DFT results

formula  space group  system  method  vacuum work function [eV]
(100) ordered ZrSi1.5Ge0.5 surface  C2  t_film = 9.0 Å  DFT (PBE)  3.93